DFT results

With HSE06@PBE, we obtain for a sheet of In4TeSeS2 a computed smallest direct gap of 2.099 eV.
With revPBE, we obtain for rhombohedral AgCsF<sub>2</sub> (space group R-3m, rhombohedral) a mean electron effective mass of 0.49 electron masses.
Calculations on tetragonal AlAgTe<sub>2</sub> (space group I-42d, tetragonal) ((001) in-plane biaxial strain of +1.5%) with PBE+D3(BJ) yield a mean electron effective mass of 0.12 electron masses.
With PBE, we obtain for ordered Ca₀.₅Ba₀.₅TiO₃ (space group P4/mmm) (on the lattice of CaPbTi2O6) a mean distance to the nearest neighbour of 2.106 Å and a mean distance from the Ba site to its 12 nearest neighbours of 2.831 Å.
With PBEsol, we obtain for Sr2ZrPbO6 (space group Amm2) a volume of 14.7 Å³ per atom.
Calculations on rhombohedral NbKO<sub>3</sub> (+2% [11-20] uniaxial strain) with PBEsol yield a computed smallest direct gap of 2.909 eV.
With LDA, we obtain for Ru5Rh (space group Pmm2) (+3% uniaxial strain along [100]) a computed band gap of 0.00 eV.
Calculations on rhombohedral Sn<sub>2</sub>CdMgO<sub>6</sub> (space group R3, rhombohedral) ((10-10) in-plane biaxial strain of +1.5%) with PBEsol yield a hole mass (harmonic mean over directions) of 2.152 m_e, an energy relative to the unstrained cell of 3.488 meV/atom and a mean in-plane stress, positive in tension of 3.278 GPa.
With MACE-MPA-0 (machine-learned potential), we obtain for trigonal AlZrHfN<sub>3</sub> (space group P3m1, trigonal) a lowest optical phonon at the zone centre (negative if imaginary) of 99.25 cm⁻¹.
Calculations on monoclinic Pd<sub>3</sub>Pt<sub>4</sub>CoSi<sub>8</sub> (space group Pm, monoclinic) (+1.2% [100] uniaxial strain) with r²SCAN yield a density of states within about 0.4 eV of the Fermi level of 0.242 states/eV per atom, an energy relative to the unstrained cell of 1.307 meV/atom and a uniaxial stress, positive in tension of 2.344 GPa.
Calculations on cubic Sc<sub>3</sub>BBi (space group Pm-3m, cubic) with PBEsol yield a density of 5.932 g/cm³, a mean distance to the nearest neighbour of 2.507 Å, a lattice constant a of 4.630 Å and a mean distance from the Bi site to its 12 nearest neighbours of 3.274 Å.
With PBE, we obtain for tetragonal In<sub>3</sub>GaAs<sub>2</sub>Bi<sub>2</sub> (space group P-4m2, tetragonal) (lattice parameters set to In<sub>3</sub>GaAs<sub>2</sub>Sb<sub>2</sub> values) (remark: doubtful) a shear modulus (Hill average) of 15.79 GPa, a Young's modulus (Hill average) of 42.85 GPa, an elastic constant C11 of 67.27 GPa, an elastic constant C12 of 42.49 GPa, an elastic constant C13 of 41.12 GPa and an elastic constant C33 of 66.06 GPa.
With r²SCAN, we obtain for monoclinic SiGe (space group Cm, monoclinic) a computed band gap of 0.73 eV. In experiments on Si0.5Ge0.5 (alloy, amorphous), the optical gap is 1.43 eV (film, hydrogenated a-Si,Ge:H, about 50 at.% Ge, magnetron sputtered, Tauc plot).
Calculations on tetragonal VMnSr<sub>2</sub>O<sub>6</sub> (space group P4/mmm, tetragonal) (lattice parameters set to Ca<sub>2</sub>MnVO<sub>6</sub> values) with PBE yield a mean distance to the nearest neighbour of 2.037 Å and a mean distance from the Sr site to its 12 nearest neighbours of 2.681 Å.
Calculations on orthorhombic TaZrHf<sub>6</sub>N<sub>8</sub> (space group Fmm2, orthorhombic) ((100) in-plane biaxial strain of +3%) with PBEsol yield a density of states within about 0.4 eV of the Fermi level of 0.301 states/eV per atom, an energy relative to the unstrained cell of 37.16 meV/atom and a mean in-plane stress, positive in tension of 16.86 GPa.
With PBE+D3(BJ), we obtain for HgBr (space group I41/amd) a lowest optical phonon at the zone centre (negative if imaginary) of -100.0 cm⁻¹.
With PBEsol, we obtain for MnGeO<sub>3</sub> ilmenite (pressure: 20 GPa) a net magnetic moment of 0.00 μB per atom.
Calculations on rhombohedral Ga<sub>2</sub>Cd<sub>3</sub>O<sub>6</sub> (space group R3m, rhombohedral) with LAK (remark: doubtful: it includes the strain energy of another functional's geometry) yield a formation energy of -1.59 eV per atom.
Calculations on rhombohedral Al<sub>3</sub>GaO<sub>6</sub> (space group R-3, rhombohedral) with r²SCAN yield a lattice constant a of 4.871 Å, a lattice constant c of 13.51 Å, a density of 4.425 g/cm³ and a mean distance to the nearest neighbour of 1.858 Å.
Calculations on trigonal SnGaSrH (space group P3m1, trigonal) (lattice parameters set to SrGaGeH values) with PBE (remark: without LO-TO splitting) yield a highest zone-center phonon frequency of 1202 cm⁻¹.
Calculations on trigonal ZrGeSi<sub>2</sub>O<sub>8</sub> (space group P3m1, trigonal) with PBEsol yield a volume of 20.7 Å³ per atom.
With GFN1-xTB (tight binding), we obtain for orthorhombic Ti<sub>3</sub>HfO<sub>8</sub> (space group Cmmm, orthorhombic) (+2% axial strain along [100] at fixed cross-section) (remark: doubtful) a mean electron effective mass of 3.87 electron masses.
With r²SCAN, we obtain for SbGa4P3As2 (space group R3m) a density of states within about 0.2 eV of the Fermi level of 0.215 states/eV per atom.
With PBEsol, we obtain for Pt3Ag (space group Cmmm) a computed band gap of 0.00 eV.